We ran HSE06@PBE on KGaCl2Br2 (C2/m, No. 12) and found that its computed band gap is 2.81 eV.

We ran SCAN on Sc3InN4 (P2_1/m, No. 11) and found that its CBM effective mass is 0.46 m_0.